DFT results

Calculations on BaSrZr₂O₆ (No. 123) ((001) biaxial strain, ε = +3%) with rigid-ion Morse (force field) yield an energy relative to the unstrained cell of 31.42 meV/atom and a mean in-plane stress, positive in tension of 10.62 GPa.

Calculations on monoclinic ZrO₂ (No. 14) (+2.25% (001) biaxial strain, out-of-plane dimension fixed) with SevenNet-l3i5 (machine-learned potential) yield an energy relative to the unstrained cell of 17.36 meV/atom and a mean in-plane stress, positive in tension of 9.484 GPa.